Task: estimate the PET-MAD-S 1.6+D3(BJ) (machine-learned potential) result for ordered In₀.₅Al₀.₅N (space group #122).
Answer: energy relative to the Cm structure -43.62 meV/atom

Task: estimate the WC result for LiPdGa₂ (space group #225).
Answer: energy of formation -0.53 eV per atom

Q: What does r2SCAN+D4 give for H₂CdO₂ (space group #156)?
A: The energy relative to the P-3m1 structure is 199.6 meV/atom.

Task: estimate the PBEsol result for HgMnSe₂ (space group #156).
Answer: density 6.468 g/cm³, mean distance to the nearest neighbour 2.540 Å, lattice constant a 4.236 Å, lattice constant c 6.831 Å and mean distance from the Mn site to its 4 nearest neighbours 2.526 Å

Task: estimate the PBEsol result for SiO₂ (space group #139) (ε_[100] = -2%, uniaxial).
Answer: energy relative to the unstrained cell 0.010 meV/atom and uniaxial stress, positive in tension -0.120 GPa

Q: What does PBEsol give for ordered Ba₀.₅Sr₀.₅HfO₃ (space group #123)?
A: The bulk modulus is 174 GPa.

Q: What does PBE+U give for SbVO₃F (space group #14)?
A: The lattice constant a is 5.318 Å, the lattice constant b is 5.000 Å, the lattice constant c is 13.20 Å and the β of the conventional cell is 106.1 °.

Q: What does GFN1-xTB (tight binding) give for In₆PN₅ (space group #157)?
A: The bulk modulus is 73 GPa.